Calculated properties

| Compound | Symmetry | System | Functional | Remark | Result | observed |
|---|---|---|---|---|---|---|
| B2Cu5Pd5 | No. 216 | neutral vacancy on the Cu sublattice (14-fold site), 24-atom supercell | HSE06 hybrid DFT | - | density of states within about 0.4 eV of the Fermi energy 0.263 states/eV per atom | - |
| Ir6MoTa5 | No. 38 | dopants on mutually distant sites | SCAN+rVV10 | doubtful: it includes the strain energy of another functional's geometry | pair binding energy (negative = bound) 0.090 eV | - |
| WSi2C3 | Imm2 | (010) surface, 19.1 Å film | BLYP | doubtful: it includes the strain energy of another functional's geometry | surface energy per unit area 1.4 J/m2 | - |
| Cr5V3 | No. 229 | - | mBEEF | - | theoretical band-gap energy 0.0 eV | - |
| Mo2Nb3W3 (010) | No. 71 | t_film = 9.0 Å | optB88-vdW | - | theoretical band-gap energy 0.0 eV | - |
| Al4CoNi2 | No. 166 | - | r2SCAN meta-GGA | - | formation energy -0.6 eV/atom | - |
| BaLaZn2Si2 | P-3m1 | Rb substituting for Ba, 25% Rb | r2SCAN meta-GGA | - | a-axis lattice constant 4.269 angstrom; unit cell dimension c 9.416 angstrom; mean dopant–neighbour distance over the 12 closest atoms 3.597 angstrom; relative variation of the volume per atom 0.681 % | - |
| triclinic CaGe2O5 | - | substitutional Rh on the Ge site (site 1 of 3), 1/8 substitution | GW (G₀W₀@r²SCAN) | - | theoretical largest gap near EF 2.350 eV; theoretical energy of the lowest unoccupied state relative to the highest occupied state 2.350 eV | - |
| Ta2AlC MAX phase | P63/mmc | (10-10) surface, 10.6 Å film | r²SCAN+SOC | - | density of states within about 0.2 eV of the Fermi energy 0.412 states/eV per atom | - |
| Co3Ru3Ta2 | No. 99 | substitutional Ni on the Co site (next to 4 Co, 4 Ru and 4 Ta), 1/12 substitution | r2SCAN meta-GGA | - | density of states within about 0.4 eV of the Fermi energy 0.997 states/eV per atom | - |
| In2S3 (indium sulfide) | No. 167 | (10-10) facet, t_film = 5.7 Å | sX-LDA | - | theoretical min. direct gap 2.519 eV | bulk In2S3 (β, I41/amd): smallest direct gap = 2.03 eV (300 K, optical) |
| Mn6MoTi5 | - | slab model of the (001) surface, roughly 12 Å in thickness, a {110} face of the cubic parent, outermost titanium substituted with zirconium | DFT (PBEsol) | - | net magnetization 0.4 Bohr magnetons per atom | - |
| La2Ni3AuAs4 | P-4m2 | - | optB86b-vdW | - | density of states within about 0.4 eV of the Fermi energy 0.461 states/eV per atom | - |
| CoRh8 | No. 139 | - | DFT (PBEsol) | not the ground state | elastic constant C13 199.5 GPa; elastic constant C33 438.2 GPa; elastic constant C44 202.2 GPa; highest spin magnetic moment among all atomic sites 1.185 Bohr magnetons; ν_VRH 0.255; longitudinal acoustic velocity (polycrystalline average) 6.364 km/s | - |
| HfI6Na2 | No. 148 | free-standing 2D crystal, 2-layer slab | r²SCAN+D3(BJ) | - | cleavage energy 0.2 J/m2 | - |
| Co12P7Sc2 | No. 174 | - | HSE06 hybrid DFT | doubtful: the cells may be in different spin or electronic states, so their differences needn't come from the stated change | highest spin magnetic moment among all atomic sites 1.670 Bohr magnetons | - |